Calculated properties

Formula, Space group, Case, Functional, γ_surf [J/m2]
monoclinic Ti4Ge3Si, P2_1/m, (100) face, DFT (r2SCAN), 1.49